First-principles data

gas-phase reaction Ru(CO)4(thf) → Ru(CO)4 + THF, thf: tetrahydrofuran; ωB97M-V//PBE0-D3(BJ) (remark: this method missed its lab check); Gibbs free energy of reaction at 298 K and 1 bar: 12 kJ mol⁻¹